DFT results

r2SCAN meta-GGA predicts that Cu3 Ni1 (No. 194) has an E_form of 0.04 eV atom⁻¹.
GFN1-xTB (tight binding) predicts that InGa5As6 (P31m) (-3% uniaxial strain along [11-20]) has an E_strained − E_unstrained of 5.447 meV atom⁻¹ and a σ (uniaxial, tension positive) of -2.405 GPa.
vdW-DF3-opt1 gives W1 Zr4 (No. 2) an atomic volume of 20.8 Å³/atom.
HSE06 hybrid DFT gives Al4 As4 Hg1 Se1 (No. 160) a theoretical electronic band gap of 1.92 eV.
PBEsol+DMFT predicts that Ir1 Mn1 Ni1 V1 (No. 47) (uniaxial [100] strain of +1%) has a largest long-lived d-shell local moment in the paramagnetic state of 2.292 μB and a highest instantaneous on-site magnetic moment of the d electrons of 2.899 μB.
r2SCAN meta-GGA gives S4 V1 W2 (No. 12) a magnetic moment per atom of 0.43 μ_B/atom.
SevenNet-l3i5 (machine-learned potential) gives Ca1 Te3 Y2 (No. 164) an elastic tensor component C44 of 30.45 GPa, a Poisson's ratio (Hill) of 0.332, an aggregate compressional wave velocity VP of 3.509 km/s, a transverse sound velocity vt of the polycrystalline aggregate of 1.762 km/s and a ΘD (elastic) of 188.2 K.
HSE06 hybrid DFT predicts that Cu1 Ga1 Hf1 (No. 187) (lattice fixed to that of HfAuGa) (remark: doubtful: it relaxed to a cell whose proportions differ from the given one's by over 8%) has a theoretical electronic band gap of 0.00 eV.